cubic Zr3SiO8 (P-43m, #215) / PBEsol / lowest optical-branch frequency at the BZ center (negative for an imaginary mode): 129.9 cm-1 / average electronic part of the relative permittivity: 5.099 / directionally averaged long-wavelength refractive index: 2.258 / extraordinary minus ordinary refractive index: 0.000
monoclinic ordered In0.5Ga0.5S (Pm, #6) / PBE+D3(BJ) / lowest optical-branch frequency at the BZ center (negative for an imaginary mode): 52.44 cm-1
L12 PdCu3 (Pm-3m, #221), +2% (001) biaxial strain / PET-OMat-S (machine-learned potential) / lowest optical-branch frequency at the BZ center (negative for an imaginary mode): 129.2 cm-1
ZrPdSn (F-43m), +0.75% biaxial strain in the (111) plane / PBE / lowest optical-branch frequency at the BZ center (negative for an imaginary mode): 163.9 cm-1
half-Heusler YPtBi, -3% (111) biaxial strain / PBEsol / lowest optical-branch frequency at the BZ center (negative for an imaginary mode): 114.5 cm-1
ScTaAl2As2 (F222) / PET-OMAD-S (machine-learned potential) / lowest optical-branch frequency at the BZ center (negative for an imaginary mode): 104.3 cm-1
ceria (CeO2) (Fm-3m), -1% uniaxial strain along [110] / PET-OMat-S (machine-learned potential) / lowest optical-branch frequency at the BZ center (negative for an imaginary mode): 260.2 cm-1
hexagonal ZrN (P6_3/mmc, #194), -1.5% (11-20) biaxial strain / PET-MAD-S 1.6 (machine-learned potential) / lowest optical-branch frequency at the BZ center (negative for an imaginary mode): 175.4 cm-1
rock-salt LiCl, [111] axis strained uniaxially by -2% / BLYP / lowest optical-branch frequency at the BZ center (negative for an imaginary mode): 126.8 cm-1
Ru, -2.4% (11-20) biaxial strain / r2SCAN / lowest optical-branch frequency at the BZ center (negative for an imaginary mode): 210.9 cm-1
orthorhombic SnPb2S3 (Immm, #71) / PET-MAD-S 1.6 (machine-learned potential) / lowest optical-branch frequency at the BZ center (negative for an imaginary mode): -122.8 cm-1
InGaN2 (Pmc21) / PBEsol / lowest optical-branch frequency at the BZ center (negative for an imaginary mode): 87.91 cm-1
trigonal Cd5HgSe6 (P3m1, #156) / Stillinger-Weber (force field) / lowest optical-branch frequency at the BZ center (negative for an imaginary mode): 30.67 cm-1
ordered InSe0.5S0.5, nanosheet / MACE-MPA-0 (machine-learned potential) / lowest optical-branch frequency at the BZ center (negative for an imaginary mode): 42.72 cm-1
WS2, sheet, +2% biaxial strain in its plane / WC / lowest optical-branch frequency at the BZ center (negative for an imaginary mode): 288.0 cm-1
InS, nanosheet, uniaxially strained in-plane by +0.75%, normal to a shortest lattice vector / PET-OMAD-S (machine-learned potential) / lowest optical-branch frequency at the BZ center (negative for an imaginary mode): 35.89 cm-1
PtS2, nanosheet / LDA / lowest optical-branch frequency at the BZ center (negative for an imaginary mode): 305.5 cm-1
CaMg7Ge4 (P-43m) / PET-OMAD-S+D3(BJ) (machine-learned potential) / lowest optical-branch frequency at the BZ center (negative for an imaginary mode): 109.2 cm-1
monoclinic ordered Mg0.75Hg0.25F2 (C2/m, #12) / SevenNet-l3i5 (machine-learned potential) / lowest optical-branch frequency at the BZ center (negative for an imaginary mode): 67.64 cm-1
hexagonal ordered Sn0.5Ge0.5 (P6_3mc, #186) / PBE / lowest optical-branch frequency at the BZ center (negative for an imaginary mode): 37.98 cm-1
ZrSiO4 (I41/amd), -4.5% uniaxial strain along [110], other dimensions held / r2SCAN / lowest optical-branch frequency at the BZ center (negative for an imaginary mode): 87.17 cm-1 / average electronic part of the relative permittivity: 3.868 / directionally averaged long-wavelength refractive index: 1.967 [measured: unstrained ZrSiO4 (zircon, I41/amd): electronic permittivity = 3.84 (at optical frequencies, approximate), refractive index = 1.926 (at 589 nm, natural mineral)]
hexagonal ordered W0.25Mo0.75S2 (P-6m2, #187) / GFN1-xTB (tight binding) (remark: doubtful: it relaxed to a cell whose proportions differ from the given one's by over 8%) / lowest optical-branch frequency at the BZ center (negative for an imaginary mode): 13.83 cm-1
hexagonal Cr4ZnSiC2 (P-6m2, #187) / SevenNet-l3i5 (machine-learned potential) / lowest optical-branch frequency at the BZ center (negative for an imaginary mode): 58.29 cm-1
ZnS (P63/mmc) / PBEsol / lowest optical-branch frequency at the BZ center (negative for an imaginary mode): 65.68 cm-1 / average electronic part of the relative permittivity: 10.85 [measured: ZnS (phase not stated): electronic permittivity = 5.07 (300 K)]